Computed values

(21-30) Hf2PdPt5 surface in #189 by r²SCAN -> specific surface energy 2.13 J/m²
Y3Rh2 in R-3, (01-12) surface by r²SCAN+rVV10 -> specific surface energy 1.45 J/m²
(111) ordered Ba0.5Sr0.5Ir2 surface in #216, terminated at a different atomic plane by GGA-PBE -> specific surface energy 0.97 J/m²
HgTa2O6 in P-31m, (0001) surface by r²SCAN+rVV10 -> specific surface energy 0.68 J/m²
(0001) BaThIr7 surface in #166 by GGA-PBE -> specific surface energy 0.73 J/m²
(110) L12 ScAl3 surface by r²SCAN+rVV10 -> specific surface energy 1.73 J/m²
(100) ZrIr5Al2 surface in #123 by r²SCAN -> specific surface energy 2.77 J/m²
(201) orthorhombic Ag3Sn surface by r²SCAN -> specific surface energy 0.70 J/m²